Computed values

Compound, Symmetry, Functional, Formation energy per atom [eV/atom]
CsH2Te, "Cmcm, orthorhombic", r2SCAN+rVV10, -0.50